{"compound": "Sc2NiCu6", "space_group": "C2/m", "method": "DFT (PBEsol)", "cell volume per atom [Å^3/atom]": 13.1}
{"compound": "CdLi2SiTe3Se", "space_group": "Cm, monoclinic", "method": "DFT (PBEsol)", "cell volume per atom [Å^3/atom]": 27.9}
{"compound": "Cr2Ta2TiHf", "space_group": "C2/m, monoclinic", "method": "SevenNet-0 (machine-learned potential)", "cell volume per atom [Å^3/atom]": 16.4}
{"compound": "Sc4CS3", "space_group": "I4/mmm", "method": "BEEF-vdW", "cell volume per atom [Å^3/atom]": 16.8}
{"compound": "Cu4Pt3Pd", "space_group": "Im-3m, cubic", "method": "DFT (r2SCAN)", "cell volume per atom [Å^3/atom]": 13.3}
{"compound": "Pd2Ga2Al", "space_group": "P-3m1", "method": "DFT (r2SCAN)", "cell volume per atom [Å^3/atom]": 16.0}
{"compound": "In2Au6SnSb", "space_group": "Pmm2", "method": "DFT (PBEsol)", "cell volume per atom [Å^3/atom]": 20.7}
{"compound": "PdRb2SSe", "space_group": "Imm2, orthorhombic", "method": "PET-OMAD-S (machine-learned potential)", "cell volume per atom [Å^3/atom]": 27.1}